## Zr₂CO (#166)
SevenNet-0 (machine-learned potential) results
c44: 82.58 GPa
Poisson's ratio (Hill): 0.319
polycrystalline longitudinal sound velocity: 6.668 km s⁻¹
aggregate shear-wave velocity V_S: 3.441 km s⁻¹
θ_D^el: 491.1 K

## PdAgCuIn (#156)
PET-OMat-S (machine-learned potential) results
c44: 37.30 GPa
Poisson's ratio (Hill): 0.379
polycrystalline longitudinal sound velocity: 3.608 km s⁻¹
aggregate shear-wave velocity V_S: 1.591 km s⁻¹
θ_D^el: 207.0 K